Computed values

| formula | symmetry | system | method | remark | isotropic ²⁷Al HFCC [MHz] | ²⁷Al anisotropic hyperfine constant b (A∥ = a + 2b) [MHz] |
|---|---|---|---|---|---|---|
| theta-Al2O3 | - | interstitial H atom complexed with an interstitial H atom, charge -1, spin 1/2, about C1 symmetry, nucleus: Al with 4 O at 1.76 to 1.83 Å and 1 H at 2.00 Å, 2.0 Å from the atom with the most spin | DD-PBE0 on HSE06 geometries | this charge is never the stable one; the isotropic part lacks core polarization | 9.09 | 7.67 |
| 2H-AlN | - | Tc incorporated on the Al sublattice, charge -2, spin 2, about Cs symmetry, nucleus: Al with 4 N at 1.87 to 1.90 Å, 5.09 Å from the atom with the most spin, mean of 2 alike | r²SCAN on HSE06 geometries | the isotropic part lacks core polarization | 4.53 | 0.36 |
| bixbyite In2O3 | Ia-3, no. 206 | Al incorporated on the In sublattice complexed with Mg incorporated on the In sublattice, charge 0, spin 1/2, on the In site with 6 O at a mean 2.18 Å and the In site with 6 O at a mean 2.19 Å, about C1 symmetry, nucleus: Al with 6 O at 1.92 to 2.02 Å, part of the defect, 1.97 Å from the atom with the most spin | HSE06 | a lower, rearranged state exists; the isotropic part lacks core polarization | -21.7 | 0.85 |
| monoclinic Ga2O3 | - | Al incorporated on the Ga sublattice complexed with Be incorporated on the Ga sublattice, charge +1, spin 1, on the Ga site with 4 O at a mean 1.84 Å and the Ga site with 6 O at a mean 2.00 Å, about C1 symmetry, nucleus: Al with 6 O at 1.89 to 2.00 Å, part of the defect, 4.58 Å from the atom with the most spin | r²SCAN on HSE06 geometries | the isotropic part lacks core polarization | -0.24 | 0.17 |
| zircon-type HfO4Si | - | Al incorporated on the Si sublattice complexed with Al incorporated on the Si sublattice, charge -1, spin 1/2, about Cs symmetry, nucleus: Al with 4 O at 1.70 to 1.81 Å, part of the defect, 1.81 Å from the atom with the most spin | DD-PBE0 on HSE06 geometries | this charge is never the stable one; the isotropic part lacks core polarization | -21.4 | 1.43 |
| rutile (O2Ti) | - | Al incorporated on the Ti sublattice complexed with Mg incorporated on the Ti sublattice, charge 0, spin 1/2, about C1 symmetry, nucleus: Al with 6 O at 1.77 to 2.04 Å, part of the defect, 2.04 Å from the atom with the most spin | DD-PBE0 on HSE06 geometries | a lower, rearranged state exists; the isotropic part lacks core polarization | -8.42 | 1.12 |
| hexagonal La2O3 | P-3m1 | Al on La's site next to N on O's site, charge 0, spin 1/2, on the O site with 6 La at a mean 2.73 Å, about Cs symmetry, nucleus: Al with 4 O at 1.79 to 1.81 Å, part of the defect, 3.57 Å from the atom with the most spin | PBEsol on HSE06 geometries | this charge is never the stable one; the isotropic part lacks core polarization | -1.45 | 0.41 |
| ordered Hf0.5Zr0.5O2 | Pc, no. 7 | Al incorporated on the Zr sublattice complexed with Al incorporated on the Zr sublattice, polar orthorhombic phase, Hf and Zr in alternate (001) planes, charge -1, spin 1/2, about C1 symmetry, nucleus: Al with 5 O at 1.86 to 2.20 Å, part of the defect, 2.74 Å from the atom with the most spin | PBEsol on HSE06 geometries | this charge is never the stable one; the isotropic part lacks core polarization | -4.23 | 0.51 |